DFT results

Calculations on Ti<sub>2</sub>Ge (I4/mcm, No. 140) with DFT (r2SCAN) yield a density ρ of 5.759 g/cm^3, a mean nearest-neighbour (NN) spacing of 2.619 Å, a unit cell dimension a of 6.184 Å, a c of 5.077 Å and an avg. distance from Ti to its 15 NNs of 3.026 Å.

With hybrid DFT (HSE06), we obtain for ordered Ag<sub>2</sub>CdSn<sub>0.5</sub>Ge<sub>0.5</sub>S<sub>4</sub> (Pm, No. 6) a density ρ of 4.767 g/cm^3, a mean nearest-neighbour (NN) spacing of 2.401 Å, a unit cell dimension a of 6.716 Å, a b lattice parameter of 7.963 Å, a c of 7.191 Å and a β angle of the conventional unit cell of 90.22 deg.